Calculated properties

Compound & System & Method & Remark & Arrhenius activation energy at 250 °C, relative to the adsorbed state [eV] & log10(k/s⁻¹) from the adsorbed state at 250 °C & log10 of the reactive sticking probability at 250 °C \\
\hline
amorphous HfO2 with 6.7 OH per nm², carrying the product of O-H* + Ru(cymene)(chd) → O-Ru(cymene)(chd·H)* & reaction Ru(cymene)(chd·H)* + H2 → RuH(cymene)* + chd·H2, 1.19 nm² cell, gas at 10 Pa & transition-state theory on rev-vdW-DF2//r2SCAN+rVV10 & not checked against measurements; a lower path may exist; an unconfirmed saddle; one patch of a glass that a learned potential made; with estimated vibrations & 1.22 & 0.8 & -13.9 \\